Computed values

vdW-DF2 run on ordered Ba₀.₅Sr₀.₅Al₂ (space group #216), neutral Sr on the Ba site, 24-atom simulation cell finished: density of states within about 0.4 eV of the Fermi energy = 0.541 states/eV per atom
DFT-PBEsol run on W3MoRu12 (space group Pmm2) finished: density of states within about 0.4 eV of the Fermi energy = 0.984 states/eV per atom
SevenNet-0 (machine-learned potential) run on ordered YCd₀.₅Zn₀.₅AsO (space group #115) finished: average volume per atom = 18.8 A^3/atom
N12 run on (0 0 1) CuPt₂ surface (space group #62), d_slab = 16.2 Å finished: WF = 4.74 eV
DFT (LDA) run on (0 1 0) MoHfSb₄ surface (space group #8), d_slab = 9.0 Å (remark: doubtful: it includes the strain energy of another functional's geometry) finished: surface energy per unit area = 1.48 J m⁻²
DFT (LDA) run on B2AsP (space group P-4m2), neutral B vacancy, 32-atom cell, from the pure elements (remark: doubtful: it includes the strain energy of another functional's geometry) finished: defect formation enthalpy ΔHf = 3.05 eV
BLYP run on (10-11) zeta-V₄C₃ surface, d_slab = 12.5 Å finished: density of states within about 0.2 eV of the Fermi energy = 0.578 states/eV per atom
EAM (force field) run on Co₅WTiTa₅ (space group #8) (remark: not the ground state) finished: average volume per atom = 14.8 A^3/atom
DFT (r2SCAN) run on yttrium zirconate (space group #12), N-for-O substitution (4-fold site), 1 in every 21 substituted finished: net μ_spin per cell = 1 μB, largest local spin magnetic moment μ_spin = 0.687 μB
DFT-PBEsol run on AuAl (space group I4/mcm), (100) surface, 13.1 Å film finished: WF = 4.22 eV
DFT-PBEsol run on Zn₃GeTe₂F₆ (space group #5) finished: computed maximum bandgap in the neighbourhood of the Fermi energy = 1.808 eV, computed electronic gap between occupied and empty levels = 1.808 eV
DFT (r2SCAN) run on SrZnSn2 (space group P21/m), Ga substituting for Zn, 12.5% Ga finished: density of states within about 0.4 eV of the Fermi energy = 0.247 states/eV per atom
r2SCAN+rVV10 run on ordered Hf₀.₅Zr₃Ti₂.₅FeSe₂ (space group #8) finished: average volume per atom = 17.6 A^3/atom
r2SCAN+D3(BJ) run on (0 1 0) C2S surface (space group #15), d_slab = 11.0 Å finished: surface energy per unit area = 0.89 J m⁻²
DFT (r2SCAN) run on Pt₃Ba₂ (space group #15), neutral interstitial Pt, 30-atom simulation cell finished: largest displacement of a host atom = 0.455 Å
N12-SX run on (1 0 0) ordered In₀.₆Al₀.₄P₀.₂As₀.₈ surface (space group #44), d_slab = 8.3 Å finished: electron affinity (EA) = 3.64 eV